Simulation summary

Crystal	Space group	Theory	Remark	Largest atomic spin magnetic moment [Bohr magnetons]
Ba2LaFeO6	Fm-3m	r²SCAN+rVV10	not the ground state	2.550